Calculated properties

Within r²SCAN+rVV10, the reaction Ru(tmm)(CO)3 → Ru(tmm)(CO)2* + CO* (Ru(tmm)(CO)3 = tricarbonyl(trimethylenemethane)ruthenium) at a full inhibitor layer of benzotriazole (bound by benzotriazole → C6H5N3*; 1.9 per nm²), less one molecule per cell, on clean Ru(0001) surface (1.57 nm² surface unit cell) is found to have a shorter of the two Ru-C distances involved in the reaction at the transition state of 1.88 angstrom, a longer active Ru-C distance in the transition state of 2.87 angstrom and a reacting Ru···Ru separation at the saddle point of 3.02 angstrom.
Within r²SCAN+rVV10, the reaction Ru(tmm)(CO)3 → Ru(tmm)(CO)2* + CO* (Ru(tmm)(CO)3 = tricarbonyl(trimethylenemethane)ruthenium) at a full inhibitor layer of hexafluoroacetylacetone (enol) (bound by Hhfac → C5HO2F6* + ½ H2; 2.7 per nm²), less one molecule per cell, on clean Cu(111) surface (1.48 nm² surface unit cell) (remark: the inhibitors move aside, over an unknown barrier) is found to have a r‡(Ru–C) for the reacting atoms of 2.67 angstrom and a r‡(C–Cu) for the reacting atoms of 1.85 angstrom.